First-principles data

- SiC: 4H-SiC with 1 C, 2 N and 1 P added, and 3 Si removed, structure 66b968: our DFT code (PBEsol) relative energy (starting structure = 0) -1.60 eV
- Ce₂ThO₆ [P-3m1, #164]: HSE06 hybrid DFT calculated smallest direct gap 3.58 eV
- (001)-oriented CsPt₂As₂ surface [I4/mmm, #139]: r2SCAN+rVV10 (remark: perhaps lowered by a distortion) surface formation energy 0.5 J/m^2
- HfO2: monoclinic HfO2 with 2 F and 1 N added, and 2 O removed, in charge state −1, structure ee0979: our DFT code (PBEsol) relative energy (starting structure = 0) 0.18 eV
- BaV₂Ge₂ [I4/mmm, #139]: a learned potential, which relaxed it where DFT didn't volume from machine-learning force field relaxation without DFT refinement 21.65 Å³ per atom, MLFF formation energy at the MLFF-optimized geometry -0.280 eV atom⁻¹, MLIP hull distance at the MLIP-optimized geometry 232 meV/atom
- (0001)-oriented La₃Mg₃Ni₂Al surface [P-62m, #189], ISPIN = 1: r2SCAN meta-GGA surface formation energy 0.9 J/m^2
- (001)-oriented Mn₅Fe₁₃Ga₇Ge₃ surface [Pmm2, #25]: RPBE energy of nitrogen adsorption with the revised Perdew–Burke–Ernzerhof (RPBE) functional 0.32 eV, energy of oxygen adsorption with the revised Perdew–Burke–Ernzerhof (RPBE) functional 0.35 eV, difference in energy of adsorption (N minus O) at the GGA-RPBE level -0.04 eV
- (0001)-oriented beta-magnesium dichloride surface: r2SCAN+rVV10 E_vac − E_VBM 8.5 eV
- BiCuS₂ [P3m1, #156]: r2SCAN meta-GGA heat of formation -0.3 eV atom⁻¹; vs measured: BiCuS2 (Pnma): formation enthalpy -138.2 kJ/mol (298 K, EMF)
- high-temperature monoclinic bismuth(III) phosphate: PET-OMat, on slabs that it relaxed and DFT didn't ⟨γ⟩_Wulff (MLIP-only slab relaxation) 0.38 J/m^2, area fraction of the dominant facet family in the Wulff shape (slabs relaxed by MLIP only) 38 %, flatness of the Wulff polyhedron from surface slabs optimised solely by an ML potential 1.02, elongation of the equilibrium crystal shape from slabs relaxed only with a machine-learning interatomic potential 1.31, equilibrium morphology sphericity from slabs optimized solely with a machine learning force field 0.83
- Cs2Cd2O3 [C2/m]: r2SCAN+rVV10 E_hull (compound itself excluded from the hull) 6 meV/atom
- (0001)-oriented Y₂CuO₂Cl₃ surface [P3m1, #156], alternative termination: r2SCAN+rVV10 surface formation energy 0.1 J/m^2
- bismuth tetroxide [P-3m1, #164]: DFT (PBE) net magnetic moment μ 0.0 μB/atom
- RbBaScSi₂O₇ [P2₁/m, #11]: r2SCAN meta-GGA net magnetic moment μ 0.0 μB/atom
- Nb₃V₂Ge₃ [P6₃/mcm, #193]: r2SCAN meta-GGA heat of formation -0.5 eV atom⁻¹
- lithium metaaluminate [P-3m1, #164]: r2SCAN, harmonic lowest zone-centre optical mode frequency calculated with r2SCAN (negative if imaginary) 32 1/cm, highest optical phonon frequency at the Gamma point calculated with r2SCAN without LO/TO splitting 859 1/cm, r2SCAN frequency of the softest cell-doubling mode (imaginary shown as negative) 16 1/cm, largest imaginary phonon frequency (r2SCAN, given as negative, 0 if none) 0 1/cm, phonon cutoff frequency from r2SCAN 860 1/cm, mode-averaged phonon frequency ω_avg from the r2SCAN meta-GGA 456 1/cm
- GaP, doped with 10^18.95 cm⁻³ Be, grown at 1000 °C with anion share 0.45 and 10^0 bar of hydrogen: our DFT code (r2SCAN) (remark: in holes, at the solubility limit) log10 of the doping limit in cm⁻³ 20.29
- RbSnTeCl [Pmm2, #25]: HSE06 hybrid DFT heat of formation -1.1 eV atom⁻¹
- MgScW3N6 [P-31m]: r2SCAN meta-GGA net magnetic moment μ 0.0 μB/atom
- (10-11)-oriented RaCuP surface [P6₃/mmc, #194]: r2SCAN+rVV10 surface formation energy 0.9 J/m^2
- +2%-strained Al₃₆Ga₁₂N₄₈ containing C as an impurity: HSE (32% exact exchange) energy above the strain-free binary end members 15 meV per cation
- LuNiIn [P-62m, #189]: r2SCAN meta-GGA net magnetic moment μ 0.0 μB/atom
- Tb₅Ni₂Tl [I4/mcm, #140]: r2SCAN meta-GGA (remark: 4f moments left out; the magnetic order is undecided) net magnetic moment μ 0.0 μB/atom
- ZnO:Li (N_Li = 10^18.3 cm⁻³, T_growth = 1300 °C, anion share = 1): VASP (PBEsol) Fermi level at 300 K 0.162 eV, acceptor depth 0.234 eV, base-10 logarithm of the compensating charge per cubic centimeter 12.57, log10 of the solid solubility limit in atoms/cm³ 21.48, supersaturation of the dopant -1.53 eV